DFT results

PBEsol on HSE06 geometries gives the Zr-O pair (Zr_{Hf}–O_{i}) in HfO2 [#29] (charge +1, spin 1/2, about C1 symmetry, nucleus: O with 1 O at 1.31 Å, 1 Zr at 2.16 Å and 2 Hf at 2.19 to 2.84 Å, part of the defect, 1.31 Å from the atom with the most spin) (remark: this charge is never the stable one; the electron may be partly the host's own) a ¹⁷O hyperfine coupling (A_xx + A_yy + A_zz)/3 of -12.6 MHz, a ¹⁷O anisotropic hfi parameter (A∥ − a)/2 of -51.0 MHz, an electric quadrupole interaction constant eQV_zz/h of O-17 of -13.9 MHz and a net spin within the atom's Voronoi cell of 0.293 electrons. DD-PBE0 on HSE06 geometries predicts that Fe replacing Hf (FeHf) in HfZrO4 [#7] (polar orthorhombic phase, Hf and Zr in alternate (001) planes, charge +1, spin 5/2, about C1 symmetry, nucleus: O with 2 Hf at 2.02 to 2.21 Å and 1 Zr at 2.16 Å, 4.0 Å from the atom with the most spin) (remark: a lower, rearranged state exists) has a ¹⁷O hyperfine coupling (A_xx + A_yy + A_zz)/3 of -2.75 MHz, a ¹⁷O anisotropic hfi parameter (A∥ − a)/2 of -2.87 MHz, an electric quadrupole interaction constant eQV_zz/h of O-17 of 1.86 MHz and a net spin within the atom's Voronoi cell of 0.079 electrons. PBEsol on HSE06 geometries predicts that C on O's site next to Ti on Zr's site in monoclinic ZrO2 [P21/c] (charge -1, spin 1/2, on the O site with 4 Zr at a mean 2.21 Å, about C1 symmetry, nucleus: O with 1 Ti at 2.02 Å and 2 Zr at 2.06 to 2.13 Å, 2.74 Å from the atom with the most spin) (remark: this charge is never the stable one) has a ¹⁷O hyperfine coupling (A_xx + A_yy + A_zz)/3 of -5.94 MHz, a ¹⁷O anisotropic hfi parameter (A∥ − a)/2 of -2.58 MHz, an electric quadrupole interaction constant eQV_zz/h of O-17 of -1.04 MHz and a net spin within the atom's Voronoi cell of 0.016 electrons. DD-PBE0 on HSE06 geometries gives Ga on Al's site next to interstitial Cu in alpha-Al2O3 [R-3c] (charge +2, spin 1/2, about C1 symmetry, nucleus: O with 1 Cu at 1.90 Å, 3 Al at 1.90 to 2.09 Å and 1 Ga at 2.17 Å, 1.9 Å from the atom with the most spin) a ¹⁷O hyperfine coupling (A_xx + A_yy + A_zz)/3 of -39.6 MHz, a ¹⁷O anisotropic hfi parameter (A∥ − a)/2 of -15.7 MHz, an electric quadrupole interaction constant eQV_zz/h of O-17 of 2.53 MHz and a net spin within the atom's Voronoi cell of 0.081 electrons. HSE06 hybrid DFT gives the Ge-O pair (Ge_{Ga}–O_{i}) in β-Ga2O3 [#12] (charge 0, spin 1/2, on the Ga site with 4 O at a mean 1.84 Å, about C1 symmetry, nucleus: O with 1 Ge at 1.80 Å and 2 Ga at 1.92 to 1.94 Å, 2.47 Å from the atom with the most spin) (remark: this charge is never the stable one) a ¹⁷O hyperfine coupling (A_xx + A_yy + A_zz)/3 of -9.79 MHz, a ¹⁷O anisotropic hfi parameter (A∥ − a)/2 of -5.18 MHz, an electric quadrupole interaction constant eQV_zz/h of O-17 of 6.46 MHz, an asymmetry parameter of the electric-field-gradient (EFG) tensor of 0.56, a net spin within the atom's Voronoi cell of 0.026 electrons and a l = 0 projected spin population in the atom's PAW sphere of 0.001 electrons. PBEsol on HSE06 geometries gives the F-Ti pair (FO–TiMg) in MgO [#225] (charge 0, spin 3/2, about Cs symmetry, nucleus: O with 5 Mg at 2.05 to 2.11 Å and 1 Ti at 2.23 Å, 2.23 Å from the atom with the most spin) a ¹⁷O hyperfine coupling (A_xx + A_yy + A_zz)/3 of -5.20 MHz, a ¹⁷O anisotropic hfi parameter (A∥ − a)/2 of 0.80 MHz, an electric quadrupole interaction constant eQV_zz/h of O-17 of -0.54 MHz and a net spin within the atom's Voronoi cell of 0.045 electrons.